{"compound": "gaseous Hf(SiMe3)Cl3⁻", "system": "doublet, anion of: trichloro(trimethylsilyl)hafnium", "method": "ωB97X-D3(BJ)", "lowest Hirshfeld spin population on one Cl atom": 0.03, "highest Hirshfeld spin population on one Cl atom": 0.04}
{"compound": "gaseous CFCl3⁺", "system": "doublet, in loosely held pieces, cation of: trichlorofluoromethane", "method": "ωB97X-D3(BJ)", "lowest Hirshfeld spin population on one Cl atom": 0.00, "highest Hirshfeld spin population on one Cl atom": 1}
{"compound": "gaseous WF2Cl3", "system": "name: trichlorodifluorotungsten", "method": "ωB97X-D3(BJ)", "lowest Hirshfeld spin population on one Cl atom": 0.08, "highest Hirshfeld spin population on one Cl atom": 0.09}
{"compound": "gaseous FeOCl2⁺", "system": "sextet, rearranged, cation of: dichlorooxoiron", "method": "ωB97X-D3(BJ)", "lowest Hirshfeld spin population on one Cl atom": 0.21, "highest Hirshfeld spin population on one Cl atom": 0.38}
{"compound": "gaseous ZrCpCl3⁺", "system": "doublet, cation of: trichloro(cyclopentadienyl)zirconium", "method": "ωB97X-D3(BJ)", "lowest Hirshfeld spin population on one Cl atom": 0.02, "highest Hirshfeld spin population on one Cl atom": 0.10}
{"compound": "gaseous ZrFCl3⁺", "system": "doublet, cation of: trichlorofluorozirconium", "method": "ωB97X-D3(BJ)", "lowest Hirshfeld spin population on one Cl atom": 0.00, "highest Hirshfeld spin population on one Cl atom": 0.50}
{"compound": "gaseous CFCl3⁻", "system": "doublet, much stretched, anion of: trichlorofluoromethane", "method": "ωB97X-D3(BJ)", "lowest Hirshfeld spin population on one Cl atom": 0.09, "highest Hirshfeld spin population on one Cl atom": 0.28}
{"compound": "gaseous Ta(NtBu)Cl3⁻", "system": "doublet, anion of: (tert-butylimido)trichlorotantalum", "method": "ωB97X-D3(BJ)", "lowest Hirshfeld spin population on one Cl atom": 0.02, "highest Hirshfeld spin population on one Cl atom": 0.08}
{"compound": "gaseous SnHCl3⁺", "system": "doublet, cation of: trichlorohydridotin", "method": "ωB97X-D3(BJ)", "lowest Hirshfeld spin population on one Cl atom": 0.00, "highest Hirshfeld spin population on one Cl atom": 0.50}
{"compound": "gaseous TaEtCl4⁻", "system": "doublet, anion of: tetrachloro(ethyl)tantalum", "method": "ωB97X-D3(BJ)", "lowest Hirshfeld spin population on one Cl atom": 0.00, "highest Hirshfeld spin population on one Cl atom": 0.07}
{"compound": "gaseous SiMeCl3⁻", "system": "doublet, anion of: trichloro(methyl)silane", "method": "ωB97X-D3(BJ)", "lowest Hirshfeld spin population on one Cl atom": 0.05, "highest Hirshfeld spin population on one Cl atom": 0.17}